First-principles data

PBE predicts that ordered Ta$_{0.5}$Nb$_{0.5}$N (space group C2/m, #12) (-1.5% biaxial strain in the (001) plane) has an atomic volume of 10.5 Å^3/atom.
r2SCAN gives V$_3$Sb$_2$ (space group R-3m, #166) (-2% biaxial strain in the (0001) plane) an a-axis length of 5.381 Å, a c of 20.67 Å, a calculated density of 7.619 g cm⁻³, a mean nearest-neighbor separation of 2.631 Å, a minimum first-shell distance around V of 2.572 Å and a largest V–ligand distance in the first coordination shell of 2.826 Å. Experimentally, unstrained V3Sb2 (Fe3Sn2 type, R-3m) has a = 5.551, c = 20.35 Å (X-ray diffraction) and a density of 7.27 g/cm³ (X-ray density, X-ray diffraction).
PBEsol gives ordered Mg$_{0.5}$Zn$_{0.5}$SiN$_2$ (space group P2$_1$, #4) (+1.6% uniaxial strain along [100], other dimensions held) an electron band mass of 0.34 mₑ.
r2SCAN predicts that K$_3$AgCr$_2$O$_8$ (space group P-3m1, #164) (on the lattice of K3NaCr2O8) has a calculated band gap of 2.28 eV.
PBE predicts that FeCoPtNi (space group Pmmm, #47) (-1.6% biaxial strain in the (001) plane) has an atomic volume of 12.2 Å^3/atom.
LDA (VWN) gives FePtPdNi (space group Pmmm, #47) (-3.6% biaxial strain in the (001) plane, other dimensions held) an average DOS within approximately ±0.2 eV of the Fermi level of 0.934 states/eV per atom, an average Fermi velocity of 2.886 10⁵ m/s, a spin polarization near E$_F$ of -56.13 % and a largest on-site spin moment of 3.010 Bohr magnetons.
r2SCAN gives ZrCrN$_2$ (space group P4/mmm, #123) an average DOS within approximately ±0.2 eV of the Fermi level of 0.328 states/eV per atom, an average Fermi velocity of 5.890 10⁵ m/s, a spin polarization near E$_F$ of 41.61 % and a largest on-site spin moment of 3.135 Bohr magnetons.
rVV10 predicts that L10 PdZn (-0.8% uniaxial strain along [001]) has a softest optical mode frequency at q = 0 (negative if unstable) of 163.7 cm^-1.
revPBE predicts that Al$_2$Ni (space group P-3m1, #164) (remark: without LO-TO splitting) has an ω$_{max}$(Γ) of 358 cm^-1.
SCC-DFTB (tight binding) gives hexagonal diamond silicon (space group P6$_3$/mmc, #194) (+1% biaxial strain in the (10-10) plane) a softest optical mode frequency at q = 0 (negative if unstable) of 127.2 cm^-1.
SevenNet-0 (machine-learned potential) predicts that ScTaO$_4$ (scandium tantalate) (space group P-4m2, #115) (remark: without LO-TO splitting) has an ω$_{max}$(Γ) of 668 cm^-1.
PET-OMat-S (machine-learned potential) gives ordered Hf$_{0.5}$Zr$_{0.5}$O$_2$ (space group P-4m2, #115) (-1.5% biaxial strain in the (001) plane) (remark: without LO-TO splitting) an ω$_{max}$(Γ) of 671 cm^-1.
revPBE predicts that LaYCu$_2$Sb$_4$ (space group P4mm, #99) (+2.4% biaxial strain in the (110) plane) has an average DOS within approximately ±0.2 eV of the Fermi level of 0.303 states/eV per atom.
r2SCAN predicts that TiFeO$_2$F$_2$ (space group C2/c, #15) has a largest on-site spin moment of 3.650 Bohr magnetons.
PBE gives ordered MgSe$_{0.25}$Te$_{0.75}$ (space group P3m1, #156) (+1.5% biaxial strain in the (0001) plane) a lattice strain perpendicular to the (0001) planes of -1.301 %.
LDA predicts that Al$_3$P$_2$As (space group I-4m2, #119) has a m$_h$* (harmonic average over directions) of 0.306 mₑ, a Voigt–Reuss–Hill shear modulus of 44.87 GPa, a Hill-averaged Young's modulus of 114.4 GPa, a C$_{11}$ of 153.9 GPa and a C$_{12}$ of 36.02 GPa.
PBE gives Mn$_4$SiP$_8$ (space group I4$_1$/a, #88) an E$_{form}$ of -0.14 eV per atom.
PBEsol gives LaMnRuSi$_2$ (space group I-4m2, #119) (-1.5% uniaxial strain along [100]) an atomic volume of 17.0 Å^3/atom.
PBE predicts that ordered Ge$_{1.5}$Si$_{1.5}$N$_4$ (space group Cc, #9) (+2.4% biaxial strain in the (001) plane) has a total energy per atom referenced to zero strain of 16.18 meV/atom and a mean in-plane stress (negative in compression) of 9.141 GPa.
PBE+D3(BJ) predicts that ordered GaTe$_{0.375}$Se$_{0.375}$S$_{0.25}$ (space group Pm, #6) (+4.5% shear strain between [100] and [010]) has a mean nearest-neighbor separation of 2.464 Å, a minimum first-shell distance around Se of 2.470 Å and a largest Se–ligand distance in the first coordination shell of 2.531 Å.
HSE06 gives cubic double perovskite Sr$_2$MnMoO$_6$ (space group Fm-3m, #225) a net magnetic moment μ of 0.50 μ_B/atom.
PET-OMat-S (machine-learned potential) predicts that CoPt$_2$Cu (space group R3m, #160) has a softest optical mode frequency at q = 0 (negative if unstable) of 52.28 cm^-1.
r2SCAN gives MnZnS$_2$ (space group Cm, #8) (-2% biaxial strain in the (010) plane) a net magnetic moment μ of 0.00 μ_B/atom.
vdW-DF-cx gives zinc-blende InP (space group F-43m) a K$_0$ of 63 GPa. In experiments on it, the bulk modulus is 72.5 GPa.